Simulation summary

- bare WC(0001), ending in W versus methylated amorphous SiO2 (a model of SiOCH), with 2.8 Si-CH3 and 1.4 OH per nm², initial uptake of bis(ethylcyclopentadienyl)ruthenium after the inhibitor aniline (100 Pa; a layer with a one-molecule gap in each cell wherever it stays), gas-phase precursor at a pressure of 10 Pa: transition-state theory on optB88-vdW//r2SCAN+rVV10 (no better than guessing on published processes) (remark: r2SCAN+rVV10 missed its lab check on sticking probabilities; first steps on ideal surfaces, not a film's selectivity; one patch of a glass that a learned potential made; the slab may have a lower form; this approach missed its lab check on selectivity; uptake on SiOCH is rough; uptake on WC(0001) may be too high) log10 of the uptake rate on WC(0001) over that on SiOCH (250 °C) 14.7, log10 of the uptake rate on WC(0001) over that on SiOCH (350 °C) 12.4